Calculated properties

crystal & space group & system & functional & remark & bulk modulus [GPa] & measured \\
\hline
KCu4In6 & P-6m2, hexagonal & - & PET-OMAD-S (machine-learned potential) & - & 56 & - \\
HfSnS4 & P-3m1, trigonal & fixed HfSnSe4 cell & PBE+D3(BJ) & - & 16 & - \\
GeSi7 & Pm & on the lattice of PbSi7 & GFN1-xTB (tight binding) & - & 37 & - \\
K2TaVO6 & Fm-3m, cubic & - & r²SCAN & - & 201 & - \\
K3PtO2 & P42/mnm, tetragonal & - & MACE-MPA-0 (machine-learned potential) & - & 29 & - \\
SrEu3O4 & Pm-3m, cubic & - & PET-OMat-S (machine-learned potential) & - & 97 & - \\
MnFe2Ni2 & P4/mmm & - & PET-OMat-S (machine-learned potential) & - & 141 & - \\
FePtSi4 & R-3m & - & PET-OMat-S (machine-learned potential) & - & 153 & - \\
Fe3Ag3Sb2 & P4mm & - & MACE-MPA-0 (machine-learned potential) & - & 79 & - \\
MgHgSe2 & P3m1, trigonal & - & MACE-MPA-0 (machine-learned potential) & - & 42 & - \\
SrCaPt3O8 & R3m, rhombohedral & - & SevenNet-0 (machine-learned potential) & - & 123 & - \\
CdZn5S3Se3 & Cm, monoclinic & - & SevenNet-0 (machine-learned potential) & - & 60 & - \\
InAlO3 & P63/mmc, hexagonal & fixed InGaO3 cell & GGA-PBE & - & 136 & - \\
AgInSn & Amm2 & - & PET-OMat-S (machine-learned potential) & doubtful: it relaxed to a cell whose proportions differ from the given one's by over 8% & 46 & - \\
InAl2BAs4 & P3m1, trigonal & - & PET-OMat-S (machine-learned potential) & - & 67 & - \\
GeC2O6 & C2, monoclinic & - & MACE-MPA-0+D3(BJ) (machine-learned potential) & - & 117 & - \\
Ru & Fm-3m & - & GGA-PBEsol & - & 342 & Ru (P63/mmc): bulk modulus = 316 GPa \\
Ca2TiMnO6 & P4/mmm, tetragonal & - & PET-OMat-S (machine-learned potential) & not the ground state & 157 & - \\
Cd3Se2Te & P-3m1 & - & GGA-PBE & - & 56 & - \\
MnFeCo6 & Fm-3m & on the lattice of MnFePd6 & SevenNet-l3i5 (machine-learned potential) & - & 70 & - \\
Ag3Ni & Pm-3m, cubic & - & GGA-PBEsol & - & 137 & - \\
cubic perovskite YAlO3 & Pm-3m & - & GGA-PBE & - & 202 & YAlO3 (Pnma): bulk modulus = 192 GPa \\
Pd4GeTi & P-6m2, hexagonal & - & SevenNet-l3i5 (machine-learned potential) & - & 154 & - \\
YAl2Cu3O6 & C2/m & - & MACE-MPA-0+D3(BJ) (machine-learned potential) & - & 150 & - \\